| Formula | Functional | Energy from the start [eV] |
|---|---|---|
| HfO2: the (−111) surface of monoclinic HfO2 with 5 F and 1 H added, and 2 O removed, structure 1443a0 | PBEsol | 0.00 |
| SiO2: α-quartz with 1 B, 1 Na and 1 H added, and 1 O removed, in charge state +2, structure 3ea1fd | PBEsol | -0.27 |
| Si: silicon with 2 B, 1 F and 1 H added, and 1 Si removed, in charge state −1, structure fab724 | PBEsol | -0.19 |
| Al2O3: α-Al2O3 with 1 C and 1 N added, and 1 Al and 2 O removed, structure 76c841 | PBEsol | -1.00 |
| GaN: GaN with 2 C and 1 Si added, and 1 Ga and 1 N removed, in charge state +2, structure 9b0b93 | PBEsol | -0.64 |
| defect formed in the 4H polytype of SiC by removing 3 Si and inserting 1 Al and 3 C (geometry 881572) | PBEsol | -1.12 |
| Ru: the Ru(0001) surface with 1 C and 3 O added, structure fc623f | PBEsol | -0.46 |
| ZrO2: monoclinic ZrO2 with 2 H added, structure 87a188 | PBEsol | -1.17 |
| Cu: the Cu(111) surface with 1 F and 2 S added, structure 65e818 | PBEsol | 0.48 |
| BN: monolayer hexagonal BN with 1 C, 1 O and 1 H added, and 1 B and 2 N removed, structure aa0769 | PBEsol | -2.27 |
| WSe2: monolayer WSe2 with 2 O and 1 H added, and 1 Se removed, structure db9fe0 | r2SCAN meta-GGA | -0.30 |
| InSe: monolayer InSe with 3 S added and 1 Se removed, structure 93ef5d | PBEsol | 0.12 |